HfPd2In (P4/mmm, No. 123), neutral antisite In on the Pd sublattice, supercell size: 32 atoms by r2SCAN meta-GGA => average outward breathing displacement of the defect's nearest neighbours 0.091 Å, maximum change in position of a host atom 0.195 Å
Ba2SnTe3 (P-3m1), neutral Sn vacancy, 24-atom cell by r2SCAN meta-GGA => average outward breathing displacement of the defect's nearest neighbours 0.067 Å, maximum change in position of a host atom 0.148 Å
Cd8S7Se (Pmm2, No. 25), neutral Cd monovacancy (site 5 of 6), supercell size: 32 atoms by r2SCAN meta-GGA => average outward breathing displacement of the defect's nearest neighbours -0.161 Å, maximum change in position of a host atom 0.233 Å
NaSr2RuO6 (P2_1/c, No. 14), neutral Ru monovacancy, supercell size: 40 atoms by r2SCAN meta-GGA => average outward breathing displacement of the defect's nearest neighbours 0.095 Å, maximum change in position of a host atom 0.560 Å
Ga6Al2NP7 (Pm, No. 6), neutral Ga monovacancy (site 6 of 6), supercell size: 32 atoms by r2SCAN meta-GGA (remark: doubtful: the result may have an error that comes from the set-up or the analysis) => average outward breathing displacement of the defect's nearest neighbours 0.329 Å
Mo3VS6Se2 (Cm, No. 8), neutral antisite vanadium on the Mo sublattice (next to 6 S), supercell size: 24 atoms by r2SCAN+D3(BJ) => average outward breathing displacement of the defect's nearest neighbours -0.036 Å, maximum change in position of a host atom 0.052 Å
In4GaP5 (I-4, No. 82), neutral antisite P on the In sublattice, supercell size: 30 atoms by r2SCAN meta-GGA => average outward breathing displacement of the defect's nearest neighbours -0.094 Å, maximum change in position of a host atom 0.210 Å
Zr3PdCu2Al3 (P31m, No. 157), neutral antisite Cu on the Al sublattice, supercell size: 27 atoms by r2SCAN meta-GGA => average outward breathing displacement of the defect's nearest neighbours -0.016 Å, maximum change in position of a host atom 0.074 Å
NbMo11Al4 (I-42m, No. 121), neutral antisite Nb on the Mo sublattice (site 3 of 3), supercell size: 32 atoms by r2SCAN meta-GGA => average outward breathing displacement of the defect's nearest neighbours 0.011 Å, maximum change in position of a host atom 0.018 Å
Ga3AlP3Sb (Pmm2, No. 25), neutral antisite P on the Sb sublattice, supercell size: 32 atoms by r2SCAN meta-GGA => average outward breathing displacement of the defect's nearest neighbours -0.184 Å, maximum change in position of a host atom 0.192 Å
Ti7Al6 (R-3m), neutral Ti vacancy (15-fold site), 52-atom cell by r2SCAN meta-GGA => average outward breathing displacement of the defect's nearest neighbours 0.020 Å, maximum change in position of a host atom 0.084 Å
YHfNi2Al4 (Amm2, No. 38), neutral Y monovacancy, supercell size: 32 atoms by r2SCAN meta-GGA => average outward breathing displacement of the defect's nearest neighbours -0.080 Å, maximum change in position of a host atom 0.153 Å
Ba2Pd6SnP (R-3m, No. 166), neutral Ba monovacancy, supercell size: 30 atoms by r2SCAN meta-GGA => average outward breathing displacement of the defect's nearest neighbours -0.019 Å, maximum change in position of a host atom 0.252 Å
SnSi7C2 (Cm, No. 8), neutral Si monovacancy (site 6 of 7), supercell size: 30 atoms by r2SCAN meta-GGA => average outward breathing displacement of the defect's nearest neighbours -0.228 Å, maximum change in position of a host atom 0.528 Å
VCr4Al (F-43m, No. 216), neutral antisite vanadium on the Cr sublattice, supercell size: 24 atoms by r2SCAN meta-GGA => average outward breathing displacement of the defect's nearest neighbours 0.019 Å, maximum change in position of a host atom 0.021 Å
Pd7Te (Fm-3m, No. 225), neutral Te monovacancy, supercell size: 32 atoms by r2SCAN meta-GGA => average outward breathing displacement of the defect's nearest neighbours -0.058 Å, maximum change in position of a host atom 0.058 Å
MoAs2 (Cmc2_1, No. 36), neutral Mo monovacancy, supercell size: 36 atoms by r2SCAN meta-GGA => average outward breathing displacement of the defect's nearest neighbours -0.040 Å, maximum change in position of a host atom 0.210 Å
NbW4CrN6 (P-6m2), neutral W vacancy (site 2 of 2), 48-atom cell by DFT (PBEsol) (remark: not the ground state; doubtful) => average outward breathing displacement of the defect's nearest neighbours 0.031 Å, maximum change in position of a host atom 0.249 Å
Mg2ZrPt3 (P4/mmm, No. 123), neutral antisite Zr on the Pt sublattice (next to 8 Mg and 4 Pt), supercell size: 24 atoms by r2SCAN meta-GGA => average outward breathing displacement of the defect's nearest neighbours 0.098 Å, maximum change in position of a host atom 0.148 Å
Ga3PAs2 (Pm, No. 6), neutral As monovacancy (site 2 of 4), supercell size: 24 atoms by r2SCAN meta-GGA => average outward breathing displacement of the defect's nearest neighbours -0.137 Å, maximum change in position of a host atom 0.440 Å
In6P4AsSb (P3m1, No. 156), neutral In monovacancy (site 1 of 6), supercell size: 36 atoms by r2SCAN meta-GGA => average outward breathing displacement of the defect's nearest neighbours -0.070 Å, maximum change in position of a host atom 0.248 Å
CaPt2ZnSi (P4/nmm, No. 129), neutral antisite Pt on the Si sublattice, supercell size: 30 atoms by r2SCAN meta-GGA => average outward breathing displacement of the defect's nearest neighbours 0.163 Å, maximum change in position of a host atom 0.565 Å
TlAlF4 (C2/c, No. 15), neutral Al monovacancy, supercell size: 24 atoms by r2SCAN meta-GGA => average outward breathing displacement of the defect's nearest neighbours 0.772 Å, maximum change in position of a host atom 1.728 Å
Zr6Ti12O (R-3m, No. 166), neutral Zr monovacancy, supercell size: 38 atoms by r2SCAN meta-GGA => average outward breathing displacement of the defect's nearest neighbours -0.042 Å, maximum change in position of a host atom 0.167 Å
Au8Ag3In2 (Cmmm, No. 65), neutral antisite Au on the Ag sublattice (12-fold site), supercell size: 26 atoms by r2SCAN meta-GGA => average outward breathing displacement of the defect's nearest neighbours 0.005 Å, maximum change in position of a host atom 0.015 Å
CaLaCo4 (F-43m), neutral Ca vacancy, 24-atom cell by r2SCAN meta-GGA => average outward breathing displacement of the defect's nearest neighbours 0.027 Å, maximum change in position of a host atom 0.615 Å
Al3PAs2 (C2, No. 5), neutral Al monovacancy (site 3 of 3), supercell size: 48 atoms by r2SCAN meta-GGA => average outward breathing displacement of the defect's nearest neighbours -0.146 Å, maximum change in position of a host atom 0.239 Å
Ag2Zn3Al2 (C2/m), neutral Zn vacancy (next to 4 Ag, 3 Al and 5 Zn), 28-atom cell by r2SCAN meta-GGA => average outward breathing displacement of the defect's nearest neighbours -0.030 Å, maximum change in position of a host atom 0.108 Å
Sc8Ge3BiTe4 (R-3m, No. 166), neutral Te monovacancy (site 2 of 2), supercell size: 32 atoms by r2SCAN meta-GGA => average outward breathing displacement of the defect's nearest neighbours 0.059 Å, maximum change in position of a host atom 0.069 Å
Nb3MoRu2 (P4/mmm, No. 123), neutral antisite Ru on the Nb sublattice (14-fold site), supercell size: 24 atoms by r2SCAN meta-GGA => average outward breathing displacement of the defect's nearest neighbours 0.004 Å, maximum change in position of a host atom 0.302 Å
La2SbTe3 (P4/nmm, No. 129), neutral Te monovacancy (site 3 of 3), supercell size: 24 atoms by r2SCAN meta-GGA => average outward breathing displacement of the defect's nearest neighbours 0.064 Å, maximum change in position of a host atom 0.204 Å
Ti3PtO (I4/mcm, No. 140), neutral Ti monovacancy (14-fold site), supercell size: 40 atoms by r2SCAN meta-GGA => average outward breathing displacement of the defect's nearest neighbours -0.038 Å, maximum change in position of a host atom 0.137 Å